| compound | symmetry | system | theory | remark | result |
|---|---|---|---|---|---|
| Si | Fd-3m | recoiling Si atom, bonded to 4 Si, 144-atom cell at 0 K, kicked along [1 -0.62 0.12], 43° from pointing at a bonded neighbour, on a line that passes 1.0 Å from the Si atom 3.7 Å ahead, one trajectory after a recoil of 17.2 eV | r2SCAN molecular dynamics | - | PKA displacement at t = 4.17 fs 0.45 Å; PKA displacement at t = 5.25 fs 0.56 Å; PKA displacement at t = 7.48 fs 0.78 Å; PKA displacement at t = 11.07 fs 1.11 Å; PKA displacement at t = 16.28 fs 1.55 Å; PKA displacement at t = 24.68 fs 2.19 Å |
| cubic ordered Si₀.₅Ge₀.₅ | F-43m | Si primary knock-on atom (PKA), 11.9 eV PKA bonded to 4 Ge, 144-atom supercell, 0 K, recoil along [-1 1 0.2], 43° from the direction to a bonded neighbor, impact parameter 0.5 Å relative to the Si atom 3.9 Å ahead, single trajectory | r2SCAN molecular dynamics | - | PKA displacement at t = 415.93 fs 4.69 Å; PKA displacement at t = 619.63 fs 4.82 Å |
| cubic C | Fd-3m | C primary knock-on atom (PKA), single 39.1 eV recoil along [-1 -0.52 -0.09] in a 184-atom cell at 0 K, 4-fold C coordination, launched 43° from the vector to a bonded neighbour, initial line of flight passing 0.8 Å from the C atom 2.4 Å ahead | r2SCAN molecular dynamics | - | PKA displacement at t = 2.25 fs 0.55 Å; PKA displacement at t = 3.17 fs 0.75 Å; PKA displacement at t = 5.17 fs 1.15 Å; PKA displacement at t = 7.45 fs 1.55 Å; PKA displacement at t = 10.75 fs 1.99 Å; PKA displacement at t = 15.98 fs 2.22 Å |
| Al₂O₃ | - | O primary knock-on atom (PKA), corundum lattice, primary knock-on atom with 4 bonds to Al, 190-atom simulation cell at 0 K, initial velocity along [-0.57 1 -0.43 -0.25], 48° off the direction of a bond partner, impact parameter 1.1 Å for the O atom 4.5 Å ahead, one run at a recoil energy of 32.6 eV | r2SCAN molecular dynamics | - | PKA displacement at t = 27.89 fs 3.48 Å; PKA displacement at t = 42.28 fs 3.98 Å; PKA displacement at t = 63.4 fs 4.03 Å; PKA displacement at t = 92.27 fs 4.45 Å; PKA displacement at t = 140.02 fs 4.27 Å; PKA displacement at t = 211.27 fs 4.35 Å |
| MoS2 | - | recoiling S atom, 2H polytype, bonded to 3 Mo, 150-atom cell at 0 K, at r2SCAN+rVV10's lattice, kicked about 3° off [000-1], 128° from pointing at a bonded neighbour, on a line that passes 0.2 Å from the Mo atom 4.7 Å ahead, one trajectory after a recoil of 8.29 eV | r2SCAN molecular dynamics | - | PKA displacement at t = 39.35 fs 1.82 Å; PKA displacement at t = 60.58 fs 2.04 Å; PKA displacement at t = 87.12 fs 2.03 Å; PKA displacement at t = 134.9 fs 2.01 Å; PKA displacement at t = 198.6 fs 2.41 Å; PKA displacement at t = 294.15 fs 2.09 Å |
| Ge | Fd-3m | recoiling Ge atom, bonded to 4 Ge, 144-atom cell at 0 K, kicked about 3° off [111], 3° from pointing at a bonded neighbour, on a line that passes 0.1 Å from the Ge atom 2.5 Å ahead, one trajectory after a recoil of 11.9 eV | r2SCAN molecular dynamics | - | PKA displacement at t = 7.06 fs 0.39 Å; PKA displacement at t = 9.18 fs 0.50 Å; PKA displacement at t = 13.87 fs 0.72 Å; PKA displacement at t = 20.29 fs 0.90 Å; PKA displacement at t = 26.59 fs 0.94 Å; PKA displacement at t = 41.08 fs 0.84 Å |
| MgO | Fm-3m | recoiling O atom, bonded to 6 Mg, 184-atom cell at 0 K, kicked about 3° off [211], 33° from pointing at a bonded neighbour, on a line that passes 1.1 Å from the Mg atom 1.8 Å ahead, one trajectory after a recoil of 74 eV | r2SCAN molecular dynamics | the pseudopotentials are a few % off in the closest collision | PKA displacement at t = 2.64 fs 0.78 Å; PKA displacement at t = 3.79 fs 1.10 Å; PKA displacement at t = 5.81 fs 1.62 Å; PKA displacement at t = 8.47 fs 2.27 Å; PKA displacement at t = 12.22 fs 3.02 Å; PKA displacement at t = 18.35 fs 3.68 Å |
| hexagonal SiC | P6₃mc | Si primary knock-on atom (PKA), 4H stacking, struck atom on one of the non-equivalent sites with 4 C first neighbours, 0 K cell of 192 atoms, knock-on direction [-0.2 -0.8 1 0.35], tilted 54° from the vector to a bonded neighbour, Si atom 4.3 Å ahead along the recoil line and 0.7 Å off it, individual trajectory with 67.5 eV initial kinetic energy | r2SCAN molecular dynamics | - | PKA displacement at t = 3.67 fs 0.78 Å; PKA displacement at t = 5.28 fs 1.10 Å; PKA displacement at t = 7.5 fs 1.54 Å; PKA displacement at t = 10.97 fs 2.20 Å; PKA displacement at t = 16.72 fs 3.08 Å; PKA displacement at t = 24.44 fs 3.41 Å |
| SiO₂ | - | O primary knock-on atom (PKA), α-quartz form, 0 K, 180-atom system, one knock-on event transferring 13.1 eV in the [-0.78 1 -0.22 -0.16] direction to an atom with 2 bonded Si neighbours, aimed 89° away from one, initial line of flight missing the O site 3.5 Å ahead by 0.8 Å | r2SCAN molecular dynamics | - | PKA displacement at t = 28.66 fs 2.12 Å; PKA displacement at t = 42.33 fs 2.33 Å; PKA displacement at t = 64.83 fs 2.68 Å; PKA displacement at t = 94.82 fs 3.10 Å; PKA displacement at t = 139.79 fs 3.36 Å; PKA displacement at t = 211.04 fs 3.37 Å |
| HfO₂ | - | O primary knock-on atom (PKA), monoclinic baddeleyite structure, axes a < b < c, β = 99°, bonded to 4 Hf, 192-atom cell at 0 K, kicked along [0.99 -1 -0.94], 71° from pointing at a bonded neighbour, on a line that passes 0.1 Å from the O atom 3.6 Å ahead, one trajectory after a recoil of 14.3 eV | r2SCAN molecular dynamics | may be off, as a trajectory didn't conserve energy well | PKA displacement at t = 29.58 fs 2.62 Å; PKA displacement at t = 42.85 fs 3.02 Å; PKA displacement at t = 62.94 fs 3.12 Å; PKA displacement at t = 92.5 fs 3.06 Å; PKA displacement at t = 141.25 fs 3.27 Å; PKA displacement at t = 208.75 fs 3.37 Å |